PBE+D3(BJ) predicts that TiSn2S4Se2 (space group P-3m1) (+0.8% biaxial strain in the (0001) plane) has a strain energy of 1.180 meV atom⁻¹ and a mean in-plane stress (negative in compression) of 1.127 GPa.
PET-OMAD-S (machine-learned potential) predicts that orthorhombic Ba3Al2Si2 (space group #71) (biaxially strained by +3% in the (010) plane, cell otherwise fixed) has a strain energy of 13.87 meV atom⁻¹ and a mean in-plane stress (negative in compression) of 2.235 GPa.
MACE-MPA-0 (machine-learned potential) gives Pt3Pd2Ni3Si4 (space group Pm) (+1% uniaxial strain along [001]) a strain energy of 0.620 meV atom⁻¹ and a stress along the uniaxial loading direction (positive for tension) of 1.474 GPa.
GGA-PBE predicts that monoclinic Mg3Al4 (space group #12) ((001) biaxial strain, ε = +2%) (remark: doubtful: it includes the strain energy of another functional's geometry) has a strain energy of -3.310 meV atom⁻¹.
RPBE gives cubic ordered Mg0.75Zn0.25O (space group #221) (uniaxial strain ∥ [111]: +1.2%) a strain energy of 1.220 meV atom⁻¹ and a stress along the uniaxial loading direction (positive for tension) of 3.214 GPa.
revPBE+D3 predicts that zinc-blende GaN (space group F-43m) (+1.6% uniaxial strain along [001]) has a strain energy of 1.394 meV atom⁻¹ and a stress along the uniaxial loading direction (positive for tension) of 2.575 GPa.
rigid-ion Morse (force field) gives spinel nickel chromite (space group #227) ((001) biaxial strain, ε = +3%) a strain energy of 12.79 meV atom⁻¹ and a mean in-plane stress (negative in compression) of 6.321 GPa.
optB88-vdW predicts that trigonal ordered HfS0.5Se1.5 (space group #156) ((0001) biaxial strain, ε = -1%) has a strain energy of 2.297 meV atom⁻¹ and a mean in-plane stress (negative in compression) of -1.510 GPa.
PET-MAD-S 1.6 (machine-learned potential) gives tetragonal Ga2AlP3 (space group #119) ((001) biaxial strain, ε = -1.6%) a strain energy of 4.237 meV atom⁻¹ and a mean in-plane stress (negative in compression) of -2.129 GPa.
PET-MAD-S 1.6 (machine-learned potential) gives fluorite-type Al2Cu (space group Fm-3m) (+0.5% biaxial strain in the (111) plane) a strain energy of 0.547 meV atom⁻¹ and a mean in-plane stress (negative in compression) of 1.109 GPa.
rev-vdW-DF2 gives tetragonal tin monoxide (biaxially strained by +3% in the (001) plane, cell otherwise fixed) a strain energy of 15.47 meV atom⁻¹ and a mean in-plane stress (negative in compression) of 4.582 GPa.
GGA-PBEsol gives Mg2WB6 (space group P6/mmm) (+2% biaxial strain in the (0001) plane, other dimensions held) (remark: doubtful) a strain energy of 13.65 meV atom⁻¹.
GGA-PBE gives Mg2TiGeO6 (space group R3) (+1% biaxial strain in the (0001) plane, other dimensions held) a strain energy of 2.507 meV atom⁻¹ and a mean in-plane stress (negative in compression) of 4.290 GPa.
PET-OMAD-S (machine-learned potential) predicts that orthorhombic lead metatantalate (space group #62) (uniaxial strain ∥ [001]: -0.8%) has a strain energy of 0.406 meV atom⁻¹ and a stress along the uniaxial loading direction (positive for tension) of -1.230 GPa.
PET-OMAD-S (machine-learned potential) gives orthorhombic ordered LiTa0.5Nb0.5O3 (space group #38) ((100) biaxial strain, ε = +4.5%) a strain energy of 17.36 meV atom⁻¹ and a mean in-plane stress (negative in compression) of 4.124 GPa.
GGA-PBEsol predicts that Pb6Sn2Se3Te5 (space group Amm2) (-1% biaxial strain in the (001) plane) has a strain energy of 2.786 meV atom⁻¹ and a mean in-plane stress (negative in compression) of -1.456 GPa.
MACE-MPA-0 (machine-learned potential) gives hexagonal ordered Ta0.25Nb0.75N (space group #187) ((10-10) biaxial strain, ε = +1.5%) a strain energy of 9.812 meV atom⁻¹ and a mean in-plane stress (negative in compression) of 9.516 GPa.
GGA-PBEsol gives orthorhombic ordered Mg0.5Zn0.5O (space group #26) (uniaxial strain ∥ [100]: -1.6%) a strain energy of 1.234 meV atom⁻¹ and a stress along the uniaxial loading direction (positive for tension) of -2.017 GPa.
MACE-MPA-0 (machine-learned potential) gives orthorhombic V3B4 (space group #71) ((001) biaxial strain, ε = -1.6%) a strain energy of 11.20 meV atom⁻¹ and a mean in-plane stress (negative in compression) of -13.50 GPa.
GGA-PBE gives Ta2NbSbO10 (space group Pm) (+1% uniaxial strain along [100]) a strain energy of 1.326 meV atom⁻¹ and a stress along the uniaxial loading direction (positive for tension) of 3.206 GPa.
GGA-PBEsol predicts that orthorhombic Sc2HfO5 (space group #36) (uniaxial strain ∥ [100]: -3.6%) has a strain energy of 11.35 meV atom⁻¹ and a stress along the uniaxial loading direction (positive for tension) of -7.363 GPa.
rev-vdW-DF2 gives GeBi2Sb2Te7 (space group P-3m1) (+1.5% biaxial strain in the (0001) plane, other dimensions held) a strain energy of 3.674 meV atom⁻¹ and a mean in-plane stress (negative in compression) of 1.332 GPa.
r²SCAN predicts that orthorhombic ordered Sn0.125Si0.375Ge0.5 (space group #25) (biaxially strained by -4.5% in the (001) plane, cell otherwise fixed) (remark: doubtful) has a strain energy of 59.13 meV atom⁻¹.
MACE-MPA-0 (machine-learned potential) predicts that orthorhombic GeSc2SeTe3 (space group #44) (uniaxial strain ∥ [001]: +1.5%) has a strain energy of 0.817 meV atom⁻¹ and a stress along the uniaxial loading direction (positive for tension) of 0.599 GPa.
GFN1-xTB (tight binding) predicts that zinc-blende indium phosphide (+1.2% shear, axes [110] and [001]) has a strain energy of 0.397 meV atom⁻¹ and a stress in shear of 0.399 GPa.
rev-vdW-DF2 predicts that hexagonal boron nitride (space group #187) (uniaxial strain ∥ [11-20]: +3%) has a strain energy of 19.71 meV atom⁻¹ and a stress along the uniaxial loading direction (positive for tension) of 23.58 GPa.
SevenNet-0+D3(BJ) (machine-learned potential) predicts that trigonal ordered Cd0.5Zn0.5O (space group #156) (biaxially strained by +4.5% in the (0001) plane, cell otherwise fixed) has a strain energy of 38.41 meV atom⁻¹ and a mean in-plane stress (negative in compression) of 8.709 GPa.
GGA-PBEsol gives quartz-type BPO4 (space group P3121) (+2% biaxial strain in the (0001) plane) a strain energy of 3.319 meV atom⁻¹ and a mean in-plane stress (negative in compression) of 3.202 GPa.
GGA-PBE gives In4Al2P3Sb3 (space group Cm) (+3.6% uniaxial strain along [100], other dimensions held) a strain energy of 9.714 meV atom⁻¹ and a stress along the uniaxial loading direction (positive for tension) of 2.926 GPa.
PW91 gives an ultrathin sheet of GeSSe (ε_biax = +1.5% in plane) a strain energy of 4.812 meV atom⁻¹ and a mean normal membrane stress (tension positive) of 1.397 N/m.
PET-OMAD-S+D3(BJ) (machine-learned potential) predicts that an ultrathin sheet of BiSbTe3 (ε_biax = -3% in plane) has a strain energy of 10.09 meV atom⁻¹ and a mean normal membrane stress (tension positive) of -1.824 N/m.
PBE+D3(BJ) gives MoWS2Te2 (space group P-6m2) (+1.5% biaxial strain in the (0001) plane) a strain energy of 6.147 meV atom⁻¹ and a mean in-plane stress (negative in compression) of 3.229 GPa.